Computed values

Within r2SCAN on HSE06 geometries, Hf on Al's site next to Hf on Al's site in alpha-Al2O3 [R-3c] (charge -1, spin 1/2, about Ci symmetry) is found to have a net spin on all the Al atoms of 0.04 electrons, a net spin on all the Hf atoms of 0.63 electrons and a net spin on all the O atoms of 0.33 electrons.

An Al–H defect pair (Al(Ge)–H(i)) in hexagonal GeO2 (charge +1, spin 1/2, about C1 symmetry) was studied in DD-PBE0 on HSE06 geometries (remark: HSE06, which gave the structure, may spread the hole too far), where its net spin on all the Al atoms equals -0.01 electrons, its net spin on all the Ge atoms equals -0.01 electrons, its net spin on all the H atoms equals 0.00 electrons and its net spin on all the O atoms equals 1.02 electrons.

Within r2SCAN on HSE06 geometries, Ni on the Al site (Ni(Al)) in wurtzite AlN (charge -1, spin 1, about Cs symmetry) is found to have a net spin on all the Al atoms of 0.04 electrons, a net spin on all the N atoms of 0.34 electrons and a net spin on all the Ni atoms of 1.62 electrons.

Within HSE06 hybrid DFT, Al on Zr's site next to interstitial H in monoclinic ZrO2 [P21/c] (charge -1, spin 1/2, about C1 symmetry) (remark: this charge is never the stable one) is found to have a net spin on all the Al atoms of 0.00 electrons, a net spin on all the H atoms of 0.01 electrons, a net spin on all the O atoms of 0.29 electrons and a net spin on all the Zr atoms of 0.70 electrons.

Within r2SCAN on HSE06 geometries, an Al–Sn defect pair (Al(Si)–Sn(Si)) in low quartz (SiO2) (charge +1, spin 1, about C1 symmetry) (remark: HSE06, which gave the structure, may spread the hole too far) is found to have a net spin on all the Al atoms of -0.02 electrons, a net spin on all the O atoms of 2.06 electrons, a net spin on all the Si atoms of -0.03 electrons and a net spin on all the Sn atoms of -0.01 electrons.

An Al–Ca defect pair (Al(Ga)–Ca(Ga)) in monoclinic Ga2O3 (charge 0, spin 1/2, on the Ga site with 6 O at a mean 2.00 Å and the Ga site with 6 O at a mean 2.00 Å, about C1 symmetry) was studied in DD-PBE0 on HSE06 geometries, where its net spin on all the Al atoms equals -0.01 electrons, its net spin on all the Ca atoms equals 0.00 electrons, its net spin on all the Ga atoms equals -0.01 electrons and its net spin on all the O atoms equals 1.02 electrons.

An Al–Sc defect pair (Al(Zr)–Sc(Hf)) in ordered Hf0.5Zr0.5O2 [Pc] (polar orthorhombic phase, Hf and Zr in alternate (001) planes, charge -1, spin 1/2, about C1 symmetry) was studied in HSE06 hybrid DFT (remark: this charge is never the stable one), where its net spin on all the Al atoms equals -0.01 electrons, its net spin on all the Hf atoms equals 0.00 electrons, its net spin on all the O atoms equals 1.03 electrons, its net spin on all the Sc atoms equals -0.01 electrons and its net spin on all the Zr atoms equals -0.01 electrons.

Within r2SCAN on HSE06 geometries, an Al–O defect pair (Al(C)–O(C)) in diamond (C) (charge 0, spin 1/2, about Cs symmetry) is found to have a net spin on all the Al atoms of 0.01 electrons, a net spin on all the C atoms of 0.91 electrons and a net spin on all the O atoms of 0.09 electrons.

Al on Si's site next to N on O's site in Si2N2O [Cmc21] (charge 0, spin 1, about C1 symmetry) was studied in r2SCAN on HSE06 geometries, where its net spin on all the Al atoms equals -0.01 electrons, its net spin on all the N atoms equals 1.98 electrons, its net spin on all the O atoms equals 0.03 electrons and its net spin on all the Si atoms equals 0.00 electrons.